Simulation summary

PET-OMat-S (machine-learned potential) gives N2NbV [P-6, #174] a C44 of 197.4 GPa.
CHGNet 0.3.0 (machine-learned potential) predicts that a sheet of Bi3SbTe6 (-1.2% uniaxial strain along a shortest lattice vector) has a strain energy per atom of 0.210 meV/atom and a uniaxial stress (tension positive) of -0.157 N/m.
DFT-PBE gives AgCl2Li [P3m1, #156] a calculated bandgap of 2.38 eV.
WC gives BaHg2As2 [I4/mmm] (-2.4% uniaxial strain along [110]) a near-Fermi-level density of states (DOS, window half-width ≈ 0.2 eV) of 0.196 states/eV per atom, a strain energy per atom of 2.472 meV/atom and a stress along the uniaxial loading direction (positive for tension) of -1.347 GPa.
DFT-PBEsol predicts that GaVC2 [P3m1] (+2.4% biaxial strain in the (0001) plane) has a calculated bandgap of 0.00 eV.
AM05 predicts that C2MoTa [P4/mmm, #123] (+1% uniaxial strain along [110]) has a near-Fermi-level density of states (DOS, window half-width ≈ 0.2 eV) of 0.446 states/eV per atom, a strain energy per atom of 2.246 meV/atom and a stress along the uniaxial loading direction (positive for tension) of 6.957 GPa.
vdW-DF-cx predicts that Be3HgS2Te2 [R3m] has a cell volume per atom of 21.2 Å3/atom.
GLLB-SC predicts that AlN3Sc2 [P-3m1, #164] (-1.2% uniaxial strain along [0001]) has an electron band mass of 0.38 m_e.
DFT-PBE gives CdHg2S3 [P3m1, #156] (remark: doubtful) a C13 of 35.04 GPa and a C33 of 83.39 GPa.
DFT-PBEsol predicts that Ag2CuNi3Sn2 [Pm, #6] (+0.5% biaxial strain in the (010) plane) has a near-Fermi-level density of states (DOS, window half-width ≈ 0.2 eV) of 0.484 states/eV per atom, a strain energy per atom of 0.398 meV/atom and an avg. in-plane stress (+ = tension) of 0.949 GPa.
PET-OMAD-S (machine-learned potential) gives SSeSn2 [Pmc2_1, #26] (remark: doubtful: it includes the strain energy of another functional's geometry) a ΔH_f of -0.46 eV/atom.
DFT-PBE gives Ca2CdO4Zn [Cm, #8] an electron band mass of 0.32 m_e.
DFT-PBE predicts that F5MgSb [P2_1/c, #14] (+1.6% biaxial strain in the (010) plane) has a cell volume per atom of 14.7 Å3/atom.
DFT-PBE predicts that CoNi2Si6 [I4/mmm] has a lattice constant a of 3.822 Å, a unit-cell edge length c of 16.14 Å, a theoretical density of 4.857 g/cc and an average nearest-neighbor distance of 2.323 Å.
DFT-PBEsol predicts that Al2LiRh [Fm-3m, #225] (-1% biaxial strain in the (001) plane) has a lowest Γ-point phonon frequency excluding acoustic modes (imaginary reported as negative) of 214.9 cm-1.
DFT-PBEsol gives LiNaNbO6Ta [R3, #146] (+1% uniaxial strain along [1-100]) a calculated bandgap of 3.10 eV.
DFT-PBE predicts that LaO4ScSr [I4mm, #107] has a calculated bandgap of 3.35 eV.
MACE-MPA-0 (machine-learned potential) gives CaHfLa2Zn4 [R-3m, #166] (-1% uniaxial strain along [0001]) a cell volume per atom of 23.6 Å3/atom.
DFT-PBE predicts that Al2Li3 [R-3m, #166] has a cell volume per atom of 16.1 Å3/atom.
PET-MAD-S 1.6 (machine-learned potential) predicts that As2AuTl [P4/mmm, #123] has a lowest Γ-point phonon frequency excluding acoustic modes (imaginary reported as negative) of -81.67 cm-1.
DFT-PBEsol gives Al3AsP2 [Cc, #9] (remark: doubtful) an electron band mass of 0.32 m_e.
DFT-PBEsol gives AlInN2 [P3m1, #156] (-1.5% uniaxial strain along [0001]) a cell volume per atom of 12.8 Å3/atom.
PET-OMat-S (machine-learned potential) predicts that PtSi (platinum silicide) [Pm-3m, #221] has a C11 of 169.8 GPa, a C12 of 186.2 GPa and a C44 of 2.27 GPa.
DFT-PBE gives As3In7PSb3 [P1, #1] a ΔH_f of -0.17 eV/atom.